HSE06 predicts that a neutral Hf antisite on the Nb site (site 1 of 2) in HfNb2VN4 (hafnium niobium vanadium nitride) [No. 156] (32-atom cell, chemical potentials of the pure elements) (remark: doubtful: it includes the strain energy of another functional's geometry) has an E_form of -0.79 eV. PET-OMat-S (machine-learned potential) gives a neutral vacant Ti site (next to 3 Cu and 5 Ru) in Ti2Ta2Ru3Cu intermetallic [No. 160] (32-atom cell, chemical potentials of the pure elements) an E_form of 1.80 eV.